strontium tin bromide (SrSn<sub>3</sub>Br<sub>8</sub>) (R-3m) by r²SCAN+rVV10 → elastic constant (C11) 32.3 GPa, elastic constant (C12) 14.3 GPa, elastic constant (C13) 12.9 GPa, elastic constant (C33) 17.3 GPa, elastic constant (C44) 7.7 GPa, elastic constant (C14) 0.5 GPa
hafnium zirconium niobium germanide (HfZrNb<sub>2</sub>Ge<sub>2</sub>) (I4mm) by r²SCAN → quadrupole coupling size (Zr) 24.3 MHz, highest NQR line (Zr) 7.30 MHz, field gradient Vzz (Nb) 2.19 ×10²¹ V/m², field gradient's asymmetry (Nb) 0.01, quadrupole coupling size (Nb) 17.0 MHz, highest NQR line (Nb) 2.83 MHz
intermetallic Pd<sub>2</sub>PtAg<sub>2</sub>Au<sub>2</sub> (C2/m) by r²SCAN → elastic constant (C46) 0.3 GPa
strontium plutonium hafnium oxide (Sr<sub>2</sub>PuHfO<sub>6</sub>) (C2/m) by r²SCAN+U → volume 14.8 Å³ per atom